HSE06 (relaxed in HSE06) predicts that the F-for-O substitution in amorphous In-Ga oxide with 2 In to every 1 Ga (mean over sites, Fermi level at the conduction band minimum, against ½F2 and ½O2) (remark: a learned potential made the glass; not checked against measurements) has a defect formation energy E^f[X^q] for q = +1 of -1.07 eV. DD-PBE0 predicts that the O-site N dopant in a-InGaZnO4 (270 K/ps quench) (mean over sites, Fermi level at the conduction band minimum, against ½N2 and ½O2) (remark: a learned potential made the glass; not checked against measurements, and a related check on crystals missed) has a defect formation energy E^f[X^q] for q = +1 of 6.01 eV and a defect formation energy E^f[X^q] for q = -1 of 3.45 eV. rev-vdW-DF2 predicts that Al(CH3CH(CH2)CH3)3I adsorbed on the Al/Sc-terminated Al3Sc(111) surface (remark: this method missed its lab check; an adsorbate has partly split) has an E_form using solid Al and CH4, HI and H2 gases as references of 4.71 eV. rev-vdW-DF2 predicts that MoO2(CH3)I adsorbed on Mo(321) (remark: this method missed its lab check; some starts fell apart, so it may be short-lived) has a formation energy with Mo(s), CH4(g), HI(g), H2O(g) and H2(g) as reference species of -5.25 eV. RPBE//rev-vdW-DF2 predicts that CH2CHCHCH on Ru(10-11) (remark: the same calculation in rev-vdW-DF2 missed its lab check) has a formation energy referenced to gas-phase CH4 and H2 of 4.05 eV. optB88-vdW//rev-vdW-DF2 predicts that RhI/RhAl(110) with mixed Al/Rh termination (remark: the same calculation in rev-vdW-DF2 missed its lab check) has a formation energy relative to Rh(s), HI(g) and H2(g) of -1.16 eV. r2SCAN+rVV10//rev-vdW-DF2 predicts that NH2NH on the (211) surface of rhodium precovered with 9.4 NH species per nm² (lateral cell area: 1.07 nm²) (remark: the same calculation in rev-vdW-DF2 missed its lab check on clean surfaces; the slab's lower magnetic state isn't used) has a formation energy referenced to gas-phase NH3 and H2 of 1.35 eV and an E_ads − E_ads(clean surface), positive if weaker of 1.05 eV. rev-vdW-DF2 gives Zn(C2H5) adsorbed on Co(0001) (remark: this method missed its lab check) a formation energy relative to Zn(s), CH4(g) and H2(g) of 0.77 eV. HSE06 predicts that F on O's site in amorphous In-Ga-Zn oxide (In:Ga:Zn = 1:3:6) (at an O site originally bonded to Ga at 1.87 Å, Ga at 1.95 Å, Zn at 1.99 Å, Zn at 2.33 Å, Fermi level at the conduction band minimum, against ½F2 and ½O2) (remark: a learned potential made the glass; not checked against measurements; one site in one model) has a defect formation energy E^f[X^q] for q = +1 of -0.25 eV and a defect formation energy E^f[X^q] for q = -1 of 0.61 eV. r2SCAN+rVV10//rev-vdW-DF2 predicts that atomic H adsorbed on Ni/Si-terminated NiSi(111) precovered with 2.6 H per nm² (1.54 nm² cell) (remark: the same calculation in rev-vdW-DF2 missed its lab check on clean surfaces; the layer rearranges into a higher form than its reference, and a lower one may exist) has a formation energy referenced to gas-phase H2 of -0.32 eV. HISS gives missing O atom near the interface of amorphous Al2O3 with amorphous In3GaZn2O8 (1.2 Å from interface 1 in a-Al2O3, coordinated by 3 Al, EF at the a-In3GaZn2O8 VBM, chemical potential referenced to O2 molecules) (remark: one site in one model; not checked against measurements) an E^f (q = +1) of 3.69 eV and an E^f (q = 0) of 7.19 eV. HSE06 predicts that missing O atom near the interface of amorphous HfO2 with amorphous InGaZn4O7 (with the Fermi level at the a-InGaZn4O7 VBM and O2 molecules as reference state, 0.2 Å into a-HfO2 from interface 1, bonds to 2 hafnium and 1 zinc) (remark: one site in one model; includes a wider rearrangement of the stack; not converged with the cell's size; not checked against measurements) has an E^f (q = +1) of 1.96 eV.